formula	symmetry	case	functional	remark	theoretical E_gap [eV]
Sn₃HfS₈	No. 166	-1% uniaxial strain parallel to [11̄00]	PBE	doubtful: the k-points may have missed a band edge, or a crossing of bands	0.68